Computed values

formula  space group  functional  result
Cs4In3AlSi2P8  No. 23  HSE06  calculated smallest direct gap 2.40 eV
(10-1) Ta6Ga2Ge9As surface  No. 5  LDA  E_vac − EF 4.6 eV